PET-OMat-S (machine-learned potential) gives MoMnFeGa [F-43m] (remark: without LO-TO splitting) a maximum zone-center phonon frequency (no LO-TO splitting) of 282 1/cm.

SCAN gives GaFe₄Ti₃ [P4/mmm] (remark: doubtful) a N(E) within ~0.2 eV of EF of 0.378 states/eV per atom.